Computed values

| Compound | Symmetry | Method | Formation energy from the elements [eV atom⁻¹] | lab value |
|---|---|---|---|---|
| spinel N₄Sn₃ | Fd3̄m | HSE06 hybrid DFT | 0.23 | - |
| H₆Pb₂Ru | Fm3̄m | r2SCAN+rVV10 | 0.09 | - |
| AsBaCu₂Ge | I4mm | DFT-LDA | -0.47 | - |
| LuPtSi | I4₁md | r2SCAN meta-GGA | -1.20 | - |
| WAl3B8 | R-3m | r2SCAN meta-GGA | -0.10 | - |
| Mg₂Sr₂Zn | Immm | r2SCAN meta-GGA | -0.06 | - |
| Ca₂Pd₃ | Immm | r2SCAN meta-GGA | -0.69 | - |
| Br₂Ge₃La₃ | C2/m | r2SCAN+rVV10 | -1.43 | - |
| CCd₆Sc₂Sn | R3m | DFT (PBEsol) | -0.22 | - |
| KTe₂Tl | I4/mcm | r2SCAN+rVV10 | -0.66 | - |
| C₂MgN₂ | P4̄3m | r2SCAN meta-GGA | -0.14 | - |
| BN₂Rb₃ | R3̄c | r2SCAN meta-GGA | -0.50 | - |
| B₄CdHf₃ | R3̄m | r2SCAN meta-GGA | -0.81 | - |
| Ge₇Sb₂Se₁₀ | R3̄m | r2SCAN+rVV10 | -0.22 | - |
| ferruccite (BF₄Na) | - | HSE06 hybrid DFT | -3.10 | formation enthalpy = -1843.5 kJ/mol, or -3.1844 eV/atom (298 K) |
| ClI₂La₂N | Ibam | r2SCAN meta-GGA | -2.12 | - |
| AuCaGa | Pnma | r2SCAN meta-GGA | -0.77 | - |
| Bi₂InNaO₆ | P3 | r2SCAN meta-GGA | -1.37 | - |
| chalcopyrite CuGaTe₂ | - | r2SCAN meta-GGA | -0.34 | formation enthalpy = -168.2 kJ/mol |
| AlCsF₆Rb₂ | P4/nmm | r2SCAN meta-GGA | -3.42 | - |
| Zn3Be2Te5 | C2 | HSE06 hybrid DFT | -0.56 | - |
| RuTcV₂ | Fm3̄m | r2SCAN meta-GGA | -0.39 | - |
| LiScC2 | Immm | r2SCAN meta-GGA | -0.23 | - |
| Cl₁₀Hf₃ | P1̄ | DFT (PBEsol) | -1.82 | - |
| O₆Sn₂Ti | Cm | r2SCAN meta-GGA | -2.27 | - |
| C₂MgTa | R3̄m | r2SCAN meta-GGA | 0.00 | - |
| Li₂MgPb₃ | P3̄m1 | r2SCAN meta-GGA | -0.25 | - |
| Be₄LaNi | P6̄m2 | r2SCAN+rVV10 | -0.02 | - |
| TaW | Pm3̄m | r2SCAN meta-GGA | -0.10 | - |
| RbGeSiH | P3m1 | r2SCAN meta-GGA | -0.17 | - |
| LiPdSbY | F4̄3m | r2SCAN meta-GGA | -0.76 | - |
| CdClF | Pnma | r2SCAN+D4 | -1.92 | - |